bare Cu(111), surface Cu atom (bonded to 9 Cu, and to Sb of the adsorbate; level with the adsorbate-free surface's top heavy atom; one of 3 alike) beside reacted SbI3 (split into Sb (on Cu) and 3 × I (on Cu)), coverage 1.14 per nm²
functional: r2SCAN ΔSCF on r2SCAN+rVV10 geometries
remark: its lab check passed, but had no case like this; other products may be lower
core-level Cu 2p3/2 binding energy (from the Fermi level, calibrated to one measured line): 932.88 eV
core-level Cu 2p3/2 binding-energy shift (relative to the substrate's own line): 0.08 eV
initial-state part of the Cu 2p3/2 shift (relative to the substrate's own line): 0.10 eV
final-state (screening) part of the Cu 2p3/2 shift (relative to the substrate's own line): -0.02 eV